Calculated properties

Crystal  Symmetry  Method  Remark  Energy of mixing from ScMnAu4 and ScFeAu4 in the P4/mmm structure [meV/atom]
Sc$_2$MnFeAu$_8$  I4/mmm, No. 139  PBEsol+SOC  doubtful: it includes the strain energy of another functional's geometry  0.965